First-principles data

r2SCAN+rVV10 gives In(101) deposited on MoN(10−11) a work of separation of 2.13 J/m², a work of adhesion (at most twice the metal's surface energy) of 1.03 J/m², a contact angle of 0 degrees and a spacing of 2.15 Å.